Calculated properties

## AuInS₂ [P6₃/mmc, No. 194]
HSE06 with spin–orbit coupling results
intrinsic electrical conductivity divided by the relaxation time at 900 K: 0.00016 ×10¹⁸ per Ω m s

## Fe₄CoIr [C2/m, No. 12]
DFT-r2SCAN results
Ir quadrupolar coupling magnitude: 32.2 MHz
position of the highest-frequency peak in the iridium NQR spectrum: 17.4 MHz

## RbBiHg₂Br₈ [P1̄, No. 2]
r2SCAN+rVV10 results
principal EFG component Vzz at the Hg site: -33.8 ×10²¹ V/m²
(Vxx − Vyy)/Vzz at the Hg site: 0.37
Hg quadrupolar coupling magnitude: 316 MHz
position of the highest-frequency peak in the mercury NQR spectrum: 162 MHz

## Rb₂Au₃Tl [Pmma, No. 51]
r2SCAN with spin–orbit coupling results
remark: The undoped crystal's own electrons and holes change the coefficient by 10 μV/K or more up to 10²⁰ per cm³ at 300 K, up to 10²⁰ at 600 K and up to 10²¹ at 900 K, and the second set's often at heavier doping and lower temperature too. Those values, of which some even have their sign reversed, hang on the overlap, and on giving electrons and holes the same relaxation time. r2SCAN can close a real gap. HSE06 gives these bands no gap
Seebeck coefficient at zero doping and T = 600 K: -5 μV/K

## CrAs [P6₃/mmc, No. 194]
r2SCAN with spin–orbit coupling results
MCA constant: -0.21 MJ/m³
magnetocrystalline anisotropy energy: -0.044 meV per magnetic atom

## ZrPd₂Au [I4/mmm, No. 139], Mössbauer hyperfine parameters of 197Au
DFT-r2SCAN results
Mössbauer quadrupole splitting of gold: -2.58 mm/s
principal EFG component Vzz at the Au site: -24.4 ×10²¹ V/m²
(Vxx − Vyy)/Vzz at the Au site: 0.00

## Nb₂VIr [Ama2, No. 40]
DFT-r2SCAN results
principal EFG component Vzz at the Ir site: -2.25 ×10²¹ V/m²
(Vxx − Vyy)/Vzz at the Ir site: 0.56

## HfTiO4 [I41/a], Ti on Hf's site, in the growth that favours it most
r2SCAN with HSE06 band edges results
defect formation energy at the valence band maximum (q = 0): 0.67 eV
defect formation energy at the valence band maximum (q = -1): 4.43 eV
defect formation energy at the valence band maximum (q = -2): 8.78 eV

## Ti₃Ir₂Ga [P4/mmm, No. 123], Mössbauer hyperfine parameters of 193Ir
DFT-r2SCAN results
Mössbauer quadrupole splitting of iridium: 1.11 mm/s
principal EFG component Vzz at the Ir site: 7.20 ×10²¹ V/m²
(Vxx − Vyy)/Vzz at the Ir site: 0.00

## Cs₂Au₂Cd₃ [C2/m, No. 12]
DFT-r2SCAN results
principal EFG component Vzz at the Au site: 27.1 ×10²¹ V/m²
(Vxx − Vyy)/Vzz at the Au site: 0.19

## RbLiOsCl6 [P312]
r2SCAN+rVV10 results
Li quadrupolar coupling magnitude: 0.017 MHz
principal EFG component Vzz at the Os site: -40.4 ×10²¹ V/m²
(Vxx − Vyy)/Vzz at the Os site: 0.00
Os quadrupolar coupling magnitude: 839 MHz
position of the highest-frequency peak in the osmium NQR spectrum: 420 MHz

## Eu₅Pt₂ [C2/c, No. 15]
DFT-r2SCAN results
principal EFG component Vzz at the Pt site: 8.91 ×10²¹ V/m²
(Vxx − Vyy)/Vzz at the Pt site: 0.76

## Sr₄Zr₃TiO₁₂ [P1̄, No. 2], point defect Al_Ti, in the growth that favours it most
r2SCAN with HSE06 band edges results
remark: further charges may be stable
formation energy with the Fermi level at midgap: 0.18 eV

## YCoSi [P4/nmm, No. 129]
DFT-r2SCAN results
asymptotic Curie temperature: -134 K

## SrMnSeO₆ [P312, No. 149]
r2SCAN with spin–orbit coupling results
orbital moment μL of Mn for spins parallel to [0.02 0 1]: -0.014 Bohr magnetons
orbital moment μL of Mn for spins parallel to [1 0 −0.02]: -0.013 Bohr magnetons

## TiAu₄In [Pmmm, No. 47]
r2SCAN with spin–orbit coupling results
MCA constant: 0.055 MJ/m³
magnetocrystalline anisotropy energy: 0.037 meV per magnetic atom

## FeWN2 [P63/mmc]
DFT-r2SCAN results
resistivity × MFP, worst axis: 467 ×10⁻¹⁶ Ω m²

## Rb₃Mn₂Cl₇ [I4/mmm, No. 139]
r2SCAN with spin–orbit coupling results
local orbital moment on Mn for spin quantisation along the c axis: 0.005 Bohr magnetons
Mn orbital magnetic moment (spin quantization axis along [1 1̄ 0]): 0.005 Bohr magnetons

## LaCeHgO₂ [I4mm, No. 107]
DFT-r2SCAN results
principal EFG component Vzz at the La site: 3.10 ×10²¹ V/m²
La quadrupolar coupling magnitude: 15.5 MHz
position of the highest-frequency peak in the lanthanum NQR spectrum: 3.31 MHz
principal EFG component Vzz at the Hg site: 40.7 ×10²¹ V/m²
(Vxx − Vyy)/Vzz at the Hg site: 0.00

## ScIr2Ga [P4/mmm], 193Ir Mössbauer spectrum
DFT-r2SCAN results
Mössbauer quadrupole splitting of iridium: -2.25 mm/s
principal EFG component Vzz at the Ir site: -14.6 ×10²¹ V/m²
(Vxx − Vyy)/Vzz at the Ir site: 0.00

## SC16 GaAs [Pa-3], holes
HSE06 with spin–orbit coupling results
maximum PF/τ at room temperature with a Seebeck coefficient of at least 100 μV/K in magnitude: 3.3 ×10¹⁰ W/(m K² s)
maximum PF/τ at 600 K with a Seebeck coefficient of at least 100 μV/K in magnitude: 13 ×10¹⁰ W/(m K² s)
maximum PF/τ at 900 K with a Seebeck coefficient of at least 100 μV/K in magnitude: 29 ×10¹⁰ W/(m K² s)

## Cd₄ZnS₅ [R3m, No. 160], holes in the valence band
r2SCAN with spin–orbit coupling results
maximum PF/τ at room temperature with a Seebeck coefficient of at least 100 μV/K in magnitude: 8.5 ×10¹⁰ W/(m K² s)

## LaNiPt [P-6m2]
r2SCAN with spin–orbit coupling results
local orbital moment on Ni for spin quantisation along the c axis: 0.077 Bohr magnetons
local orbital moment on Pt for spin quantisation along the c axis: 0.055 Bohr magnetons
orbital contribution to the Ni magnetic moment with spins oriented along the a axis: 0.018 Bohr magnetons
orbital contribution to the Pt magnetic moment with spins oriented along the a axis: 0.025 Bohr magnetons

## C₁₂H₃₂Au₂Cl₈N₂O₆ [P1̄, No. 2]
r2SCAN+rVV10 results
principal EFG component Vzz at the Au site: 1.01 ×10²¹ V/m²
(Vxx − Vyy)/Vzz at the Au site: 0.55

## Rb₃Ta(O₂)₄ [I4̄2m, No. 121], electrons in the conduction band
HSE06 with spin–orbit coupling results
Seebeck coefficient S at T = 600 K and doping concentration 1e+18 cm⁻³: -716 μV/K
Seebeck coefficient S at T = 600 K and doping concentration 1e+19 cm⁻³: -518 μV/K
Seebeck coefficient S at T = 600 K and doping concentration 1e+20 cm⁻³: -324 μV/K
Seebeck coefficient S at T = 600 K and doping concentration 1e+21 cm⁻³: -154 μV/K

## Sr₃Ir₂As₄ [C2/m, No. 12]
DFT-r2SCAN results
principal EFG component Vzz at the Ir site: 7.60 ×10²¹ V/m²
(Vxx − Vyy)/Vzz at the Ir site: 0.37
Ir quadrupolar coupling magnitude: 150 MHz
position of the highest-frequency peak in the iridium NQR spectrum: 76.7 MHz

## lanthanum zirconate (110)/lead sulfide (110) heterojunction
r2SCAN+rVV10 with HSE06 band edges results
remark: this method missed its lab check
conduction band lineup (La₂Zr₂O₇ measured from PbS): 2.80 eV

## VIrPd2 [Ama2]
DFT-r2SCAN results
principal EFG component Vzz at the Ir site: -7.30 ×10²¹ V/m²
(Vxx − Vyy)/Vzz at the Ir site: 0.90
Ir quadrupolar coupling magnitude: 144 MHz
position of the highest-frequency peak in the iridium NQR spectrum: 81.1 MHz

## niobium arsenide (001)/Ag₂BaSnSe₄(001) interface
r2SCAN+rVV10 results
remark: this method failed a lab check: work of separation
work of separation W_sep: 0.48 J/m^2

## Au₃ScO₆ [P1̄, No. 2], point defect Hf_Sc, in equilibrium with the phases into which the crystal would decompose
r2SCAN with HSE06 band edges results
remark: further charges may be stable
defect formation energy at the valence band maximum (q = +1): -0.51 eV

## TiMnGa [P63/mmc]
r2SCAN with spin–orbit coupling results
local orbital moment on Ti for spin quantisation along the c axis: -0.018 Bohr magnetons
local orbital moment on Mn for spin quantisation along the c axis: 0.011 Bohr magnetons
orbital contribution to the Ti magnetic moment with spins oriented along the a axis: -0.021 Bohr magnetons
orbital contribution to the Mn magnetic moment with spins oriented along the a axis: 0.009 Bohr magnetons

## SrMn₂AsN₂ [P1̄, No. 2]
DFT-r2SCAN results
largest sphere-integrated spin magnetic moment: 2.63 Bohr magnetons